Calculated properties

* La2Hf2O7 in Cmc21: DFT (r2SCAN) percent change of axes for 1 percent of volume (a) 0.09, percent change of axes for 1 percent of volume (b) 0.58, percent change of axes for 1 percent of volume (c) 0.33
* SrNb₆O₁₆ in Amm2: DFT (r2SCAN) percent change of axes for 1 percent of volume (a) 0.21, percent change of axes for 1 percent of volume (b) 0.44, percent change of axes for 1 percent of volume (c) 0.35
* D019 Fe3Ge in P63/mmc: DFT (r2SCAN) percent change of axes for 1 percent of volume (a) 0.35, percent change of axes for 1 percent of volume (c) 0.30
* LaAuSb in P6₃/mmc: r2SCAN+rVV10 percent change of axes for 1 percent of volume (a) 0.24, percent change of axes for 1 percent of volume (c) 0.52
* Ca₂Sn₃O₈ in P6₃mc: DFT (r2SCAN) percent change of axes for 1 percent of volume (a) 0.17, percent change of axes for 1 percent of volume (c) 0.65
* matlockite (lead chlorofluoride): DFT (r2SCAN) percent change of axes for 1 percent of volume (a) 0.24, percent change of axes for 1 percent of volume (c) 0.53
* silver hexafluoroarsenate in R3̄: DFT (r2SCAN) percent change of axes for 1 percent of volume (a) 0.36, percent change of axes for 1 percent of volume (c) 0.28
* silver(I,III) oxide in P2₁/c: DFT (r2SCAN) percent change of axes for 1 percent of volume (a) 0.15, percent change of axes for 1 percent of volume (b) 0.71, percent change of axes for 1 percent of volume (c) 0.16
* PrIr2B2 in Fddd: DFT (r2SCAN) percent change of axes for 1 percent of volume (a) 0.40, percent change of axes for 1 percent of volume (b) 0.28, percent change of axes for 1 percent of volume (c) 0.32
* t-tellurium: r2SCAN+rVV10 percent change of axes for 1 percent of volume (a) 0.53, percent change of axes for 1 percent of volume (c) -0.06
* BaZnPF in P4/nmm: DFT (r2SCAN) percent change of axes for 1 percent of volume (a) 0.30, percent change of axes for 1 percent of volume (c) 0.40
* LaGaOS₂ in Pbcm: DFT (r2SCAN) percent change of axes for 1 percent of volume (a) 0.28, percent change of axes for 1 percent of volume (b) 0.40, percent change of axes for 1 percent of volume (c) 0.31